[DFT-r2SCAN] α-AlF3 (space group R-3c), interstitial As (remark: the guest may have taken a host atom's site; this charge state isn't settled): d_min(As–F), q = 0 = 1.79 Å, d_min(As–Al), q = -2 = 2.28 Å